DFT results

With rev-vdW-DF2, we obtain for SiBr2Cl* → SiBr2* + Cl* on the Si/Ti-terminated C54-TiSi2(131) surface (lattice parameters a < b < c) (remark: a reactant or product has no intact minimum; further bonds break past the saddle) a breaking Cl-Si bond distance at the TS of 3.52 Å, a transition-state imaginary-mode wavenumber with immobile slab atoms, sign dropped of 35 cm⁻¹, a Bader charge on the adsorbate in the transition state (net) of -1.01 e and a zero-point energy contribution to the forward activation barrier of -0.01 eV.
With rev-vdW-DF2, we obtain for the TiSi(210) surface reaction SiCl4* → SiCl3* + Cl* (Si-terminated slab, cell edges b < c < a) a breaking Cl-Si bond distance at the TS of 2.11 Å, a transition-state imaginary-mode wavenumber with immobile slab atoms, sign dropped of 90 cm⁻¹, a Bader charge on the adsorbate in the transition state (net) of -0.20 e and a zero-point energy contribution to the forward activation barrier of -0.02 eV.
Calculations on the loss of one Cl atom from adsorbed SiCl2 to the Mo(111) surface, leaving SiCl* and Cl* with rev-vdW-DF2 (remark: further bonds break past the saddle) yield a breaking Cl-Si bond distance at the TS of 2.75 Å, a transition-state imaginary-mode wavenumber with immobile slab atoms, sign dropped of 108 cm⁻¹, a Bader charge on the adsorbate in the transition state (net) of -0.83 e and a zero-point energy contribution to the forward activation barrier of -0.01 eV.
With rev-vdW-DF2, we obtain for Cl transfer to the surface (SiCl4* → SiCl3* + Cl*) on the Si-terminated (112) slab of tetragonal MoSi2 with a preadsorbed O layer of 12.1 atoms nm⁻² (simulation cell of 1.24 nm² in the surface plane) (remark: the layer has a lower arrangement that the search missed; the surface itself rearranges; may include a further rebuilding of the surface) a breaking Cl-Si bond distance at the TS of 2.97 Å, a transition-state imaginary-mode wavenumber with immobile slab atoms, sign dropped of 31 cm⁻¹, a Bader charge on the adsorbate in the transition state (net) of -0.51 e and a zero-point energy contribution to the forward activation barrier of -0.04 eV.